Computed values

CuGaCl$_{4}$ (I$\bar{4}$) was studied in WC, where its calculated smallest direct gap equals 2.161 eV.